First-principles data

r²SCAN + SOC predicts that thallium(I) metaphosphate (TlPO$_{3}$) (P2$_{1}$/c) has a band gap E$_{g}$ including spin-orbit coupling (r2SCAN) of 4.09 eV.